{"formula": "In3MgEu", "sg": "I-4m2", "xc": "GGA-PBE", "formation energy per atom [eV atom⁻¹]": -0.3}
{"formula": "Be2Li3B", "sg": "R-3m", "xc": "r²SCAN", "net magnetic moment μ [μB per atom]": 0.0}